CuZn2GaSe4 (space group R3m), +1% biaxial strain parallel to (0001); PBEsol; density of electronic states g(E) within roughly 0.2 eV on either side of the Fermi level 0.215 states/eV per atom; strain energy 1.659 meV atom⁻¹; average of the two in-plane principal stresses (tension taken as positive) 1.204 GPa